DFT results

Within r2SCAN meta-GGA, ScZrRuAl (P4mm) is found to have a ⟨ε2^inter⟩ (800–2500 nm) of 32.